First-principles data

compound; system; method; remark; Hf 4f7/2 relative binding energy (substrate line set to zero) [eV]
aminated monoclinic HfO2(001), with 3.8 bridging NH2 and 3.8 bridging OH per nm²; "surface Hf atom (bonded to 6 O, and to O of the adsorbate; 1.6 Å below the adsorbate-free surface's top heavy atom) beside reacted acetylacetone (enol) (split into C5H7O2 (on Hf) and H (on N)), coverage 0.95 per nm²"; HSE06 ΔSCF on r²SCAN+rVV10 geometries; "its lab check passed, but had no case like this; the surface is metastable, as it has a lower form; other products may be lower; less sure for a transition metal in a compound"; 0.09